DFT results

Crystal	Space group	Case	Theory	Remark	Result
a-InGaZnO (In:Ga:Zn = 4:2:3)	-	O atom (bonded to 4 Zn; 3.80 Å from the defect) at interstitial H (charge +1; as a hydroxyl; nearest metals Zn at 2.4 Å, Zn at 2.5 Å, Zn at 2.6 Å, In at 2.8 Å and In at 3.6 Å)	HSE06 on r2SCAN geometries	such values missed their lab check; a learned potential made the glass; includes a lasting rearrangement of the glass	C_Q (e²qQ/h) of ¹⁷O 2.09 MHz
polar orthorhombic (Pca21) ZrO2 with Ga on 12.5% of the cation sites and Ta on 12.5% of the cation sites	-	no applied stress, random alloy modelled by one Zr24Ga4Ta4O64 SQS, single-domain, axis convention: 1 the longest axis, 3 parallel to P on the fluorite-referenced branch	r2SCAN+rVV10	not checked against measurements; linear only in small strains	piezoelectric stress constant e31 -6.08 C/m2; piezoelectric stress constant e32 -5.16 C/m2; piezoelectric stress constant e15 -0.54 C/m2; piezoelectric stress constant e24 0.72 C/m2
reaction Ir(MeCp)(chd)* + O* → Ir(cyclo[C(CH2)CHCHCHCH])(chd)* + OH* on Ir(211)	-	chd: 1,3-cyclohexadiene	rev-vdW-DF2	-	TS C···H distance (bond cleavage) 1.45 Å; d(H–O) at the transition state for the incipient bond 1.14 Å; ν_imag of the transition state (magnitude, slab frozen) 1175 cm^-1; net charge on the adsorbate at the saddle point (Bader partitioning) -0.50 e; ZPE difference between transition state and initial state -0.09 eV
layered hexagonal (held flat) AlN with Zn on 6.25% of the cation sites and compensating vacancies on 2.08% of the N sites	-	stress-free, one quasi-random Al45Zn3N47 cell	r2SCAN+rVV10	not checked against measurements	a lattice parameter 3.306 Å; c-axis lattice constant 4.154 Å
gas-phase dissociation SnH3(NHtBu)⁺ → SnH3 + NHtBu⁺ (rearranged)	-	-	ωB97M-V//ωB97X-D3(BJ)	not checked against measurements	dissociation energy at 0 K 0.03 eV
non-crystalline Al2O3 with 7.2 surface OH groups per square nanometer	-	bis(cyclopentadienyl)dihydridomolybdenum adsorbed on a full inhibitor layer of acetylacetone (enol) (bound by Hacac + OH* → C5H7O2* + H2O; 3.6 per nm²), less one molecule per cell,, 1.11 nm² slab cell, gas phase at 10 Pa	transition-state theory on rev-vdW-DF2//r2SCAN+rVV10	not checked against measurements; one patch of a glass that a learned potential made; the slab has a lower form; with estimated vibrations	log10(equilibrium coverage) of the molecularly adsorbed species at 250 °C, as a fraction of sites and with reactions neglected -8.3
MeCN adsorbed on bare Cu(111)	-	associative (non-dissociative) adsorption at 1.14 nm⁻²	rev-vdW-DF2	-	d_min(N_ads-Cu_surf) 1.99 Å
β-Si3N4(0001) functionalized with NH2 at 6.0/nm² and NH at 6.0/nm²	-	loss peak (mostly the twist of NH2 bonded to two Si) in the infrared difference spectrum (after less before, reacting groups only, field normal to the surface, 20 cm-1 line width) of the step N-MoF5* + NH3 → N-MoF4(NH2)* + HF (earlier: MoF6 binds at N-H and loses F as HF; one surface proton had also moved), cell area 1.5 nm²	r2SCAN+rVV10	such values missed their lab check in r2SCAN+rVV10; the product may have lower forms	harmonic vibrational frequency 1152 cm^-1
the reaction RhH(CO)3* → Rh(CO)3* + H* on Rh(111)	-	-	rev-vdW-DF2	this method puts whole depositions too far uphill	ΔE_r (each adsorbed species calculated separately) -0.36 eV
the reaction CH3CHCH2* → CH3CHCH* + H* on Si-terminated TaSi2(10-12)	-	-	RPBE//rev-vdW-DF2	not checked against measurements	ΔE_r (each adsorbed species calculated separately) -0.11 eV
a-InGaZnO (In:Ga:Zn = 3:1:2)	-	O atom (of a hydroxyl; neighbours Zn at 1.94 Å (which has 4 O), Zn at 2.11 Å (4 O), In at 2.30 Å (6 O); H at 0.975 Å; 0.98 Å from the defect) at interstitial H (charge +1; as a hydroxyl; nearest metals Zn at 2.3 Å, Zn at 2.5 Å, Zn at 2.5 Å, In at 2.6 Å and In at 2.7 Å), 1 eV broadening, energies calibrated against the measured ZnO peak	LAK with a full core hole on r2SCAN geometries	such values missed their lab check; a learned potential made the glass	oxygen K-edge photoabsorption onset (defined by σ reaching 0.25 Mb) 533.91 eV; O K-edge XAS centroid (528–548 eV) 539.19 eV; photon energy of the 1st of 2 absorption maxima at the oxygen K edge 536.0 eV; photon energy of O K-edge absorption peak 2 of 2 539.3 eV
α-quartz SiO2	-	carbon-for-silicon substitution, μ_i = μ_i(pure element) for every species	HSE	not checked against measurements	defect formation enthalpy with the Fermi energy at midgap 6.67 eV; most stable charge state with the Fermi level at midgap 0.00 e; E_f(q = +2, E_F = E_VBM) 5.02 eV; E_f(q = +1, E_F = E_VBM) 5.79 eV; E_f(q = 0, E_F = E_VBM) 6.67 eV; E_f(q = -2, E_F = E_VBM) 21.32 eV
W(110), with half a layer of O in threefold hollows (2×1)	-	tetrakis(ethylmethylamido)hafnium adsorbed, 1.13 nm² cell	r2SCAN+rVV10	crowded by its periodic images	dipole moment change per cell upon adsorption (positive end outward = positive) 1.01 e Å; ΔWF upon adsorption -1.64 eV; ZPVE contribution to the adsorption energy 0.16 eV; entropy change on adsorption (harmonic approximation, 250 °C, 1 bar) -311 J/(mol K)
bare TiN(100)	-	Si atom (bonded to 3 Cl, and to N of the surface) of intact adsorbed Si2Cl6, coverage 0.86 per nm²	PBEsol ΔSCF on r2SCAN+rVV10 geometries	its lab check passed, but had no case like this; partly dissociated, with a bond stretched by over 18%	Fermi-referenced Si 2p3/2 XPS binding energy calibrated to a single measured peak 100.91 eV
fluorinated m-HfO2(-111) at a coverage of 18.3 F atoms nm⁻²	-	O atom (bonded to C, and to Hf of the surface) of intact adsorbed HCOOH, θ = 0.76 nm⁻²	PBEsol ΔSCF on r2SCAN+rVV10 geometries	its lab check passed, but had no case like this; the surface is metastable, as it has a lower form; a bond of the surface opens	E_B(O 1s) (adsorbate-free surface E_vac = 0, calibrated to one experimental line) 539.69 eV; binding energy offset of the oxygen 1s photoemission peak from the substrate's own peak 1.86 eV
wurtzite GaN	P63mc	vacancy of N, charge +1	r²SCAN	such values missed their lab check, which had only other elements	initial-state Ga 2p BE shift vs. the perfect crystal (avg. of 3 atoms, 1.9 Å from defect center) 0.98 eV; Ga 2p initial-state CLS (binding-energy scale, perfect-crystal reference) of one atom at a distance of 2.0 Å from the defect centre 1.04 eV
amorphous InGaZnO4	-	O atom (bonded to 1 In and 2 Ga at 1.88 to 2.20 Å), defect-free, quenched sample 3	HSE06 on r2SCAN geometries	such values missed their lab check; a learned potential made the glass	C_Q (e²qQ/h) of ¹⁷O 4.27 MHz
Si0.5Ge0.5(100)-(2×1) with one F per dimer atom	-	etch step F2(g) → F (on its neighbour Si and a further Si) + F (on its neighbour Si), with the surface's Si-Si parted (the first reaction of F2 near the Ge-Si dimer bond of (*Si)2(*SiF)GeF), Ge site with initial d(Ge–F) = 1.74 Å and d(Ge–Si) = 2.40, 2.41, 2.46 Å, 1.22 nm² supercell	HSE06-D3(BJ)//r2SCAN+rVV10 with a ωB97M-V cluster correction	not checked against measurements; one random arrangement of the alloy	binding energy of the reactant on the surface before reaction (negative if bound) -0.06 eV; reaction energy with the separated reactants as the zero of energy -6.43 eV
gas-phase dissociation 1,3-C4H6 → C2H3 + C2H3	-	parent molecule: 1,3-butadiene	PBE0-D3(BJ)//ωB97X-D3(BJ)	not checked against measurements	ΔE_diss(0 K) 4.87 eV
Si(111) terminated with one F per outermost Si atom	-	etch step (*Si)3Si• + CF3I(g) → (*Si)3SiI + CF3(g) (the dangling bond taking I from CF3I), 1.15 nm² surface cell	HSE06-D3(BJ)//r2SCAN+rVV10	not checked against measurements	binding energy of the reactant on the surface before reaction (negative if bound) -0.44 eV; ΔE_r from isolated reactants to desorbed products -0.75 eV; reaction energy to the adsorbed products, referenced to the separated reactants, excluding desorption -0.87 eV; energy change on desorption of the gaseous product 0.12 eV
gas-phase ligand exchange between ZrCl4 and SiH2I2 to form ZrCl3I and SiH2ClI	-	-	ωB97X-D3(BJ)	-	entropy change of the reaction at 298 K and 1 bar 14.5 J/(mol K); ZPE correction to ΔH_rxn 0.8 kJ/mol
the reaction tmm* + O* → CH2C(CH)CH2* + OH* on Ru(10-11)	-	tmm: trimethylenemethane	optB88-vdW//rev-vdW-DF2	the same calculation in rev-vdW-DF2 missed its lab check	energy barrier measured from the isolated adsorbed reactants 1.50 eV
Mn_Mo defect in a free-standing 2H-MoTe2 monolayer	-	-	rev-vdW-DF2	-	stable charge state at midgap Fermi level 0.00 e
Σ27 (115)[1-10] symmetric tilt grain boundary in rock-salt TaC	-	-	PBEsol + Landauer transport	the same calculation in r2SCAN missed its lab check on pure metals' clean boundaries	Sharvin-corrected specific resistance 1.90 fΩ m²; 1 − T̄ (T̄ = mean electron transmission probability) 65.8 %; areal Landauer conductance 0.3464 ×10¹⁵ S/m²
C6H4N3⁻ binding to [Cr(H2O)6]³⁺ in water (giving [Cr(C6H5N3)(OH)(H2O)4]²⁺ + H2O)	-	ligand, in any protonation state: benzotriazole	LC-ωPBE-D3(BJ)/SMD//B3LYP-D4 with no outer waters	the same calculation in ωB97M-V/SMD missed its lab check; the method's mean absolute error on like measurements is 8.8 log units	log10 K_assoc at T = 25 °C 19.7
clean Mo(110)	-	reaction Mo(CO)6 → Mo(CO)5* + CO* at a full inhibitor layer of hexafluoroacetylacetone (enol) (bound by Hhfac → C5HO2F6* + ½ H2; 2.6 per nm²), 1.54 nm² supercell	r2SCAN+rVV10	not checked against measurements; the inhibitors move aside, over an unknown barrier; the top may be a constrained point on the way into the layer	apparent barrier (transition state vs. separated reactants) 2.91 eV; transition-state destabilization by the inhibitor (positive if raised), inhibited minus uninhibited surface at their respective best sites 8.22 eV
pair of neutral Xe and Hf atoms in vacuum	-	different orbitals for different spins, lowest state found	scalar-relativistic r2SCAN	-	number of unpaired electrons (n_α − n_β) at r = 1 Å 0.00; number of unpaired electrons (n_α − n_β) at r = 1.1 Å 0.00; number of unpaired electrons (n_α − n_β) at r = 1.2 Å 0.00; number of unpaired electrons (n_α − n_β) at r = 1.3 Å 2; number of unpaired electrons (n_α − n_β) at r = 1.4 Å 4; number of unpaired electrons (n_α − n_β) at r = 2.6 Å 2
non-crystalline La2Si2O7	-	reaction La-O + H2O → La-OH + H-O of one molecule with one La-O bond, attack at the La of one LaO8 unit, on a typical 2.43 Å bond whose leaving O is linked to 1 Si and 2 La at 108° and 157° to it	r2SCAN+rVV10	not checked against measurements; a learned potential made the glass; other bonds change too; the search is unsure in glasses with a metal	insertion energy of the intact molecule from the gas phase to a site beside the bond in the empty glass -0.04 eV
3C-SiC	F-43m, #216	magnesium-for-silicon substitution	DD-RSH-CAM	-	(0/1+) level relative to the valence band maximum 0.59 eV; donor ionization energy (0/1+) 1.85 eV; acceptor ionization energy (1-/0) 1.08 eV; (1-/0) level's depth below the conduction band minimum 1.36 eV; (2-/1-) level relative to the valence band maximum 1.42 eV; (2-/1-) level's depth below the conduction band minimum 1.02 eV
non-crystalline Al2SiO5	-	reaction Si-O + HF → Si-F + H-O of one molecule with one Si-O bond, at a 1.7 Å scissile bond chosen as representative, where the attacked silicon has 4 O ligands and the leaving oxygen binds 2 Si and 1 Al at 92° and 139° to the bond	r2SCAN on r2SCAN+rVV10 geometries	barely checked against measurements; a learned potential made the glass; other bonds change too; probably about 0.2 eV too low, to judge by coupled cluster on molecules; the search is unsure in glasses with a metal; includes the molecule's move from another atom, where it may react more easily	E_TS − E(lowest state of the molecule beside the bond) 1.39 eV
gas-phase dipolar dissociation e⁻ + GaH(NH3) → GaH⁻ + NH3⁺ + e⁻	-	-	PBE0-D3(BJ)//ωB97X-D3(BJ)	not checked against measurements	0 K thermochemical limit for the reaction 10.24 eV
wurtzite ZnO	P63mc	Cu on Zn's site, charge +1, spin 1, about C1 symmetry, nucleus: O with 1 Cu at 1.91 Å and 3 Zn at 1.99 to 2.02 Å, 1.91 Å from the atom with the most spin	r2SCAN on HSE06 geometries	the sign means little, as η is near 1	¹⁷O NQCC -1.13 MHz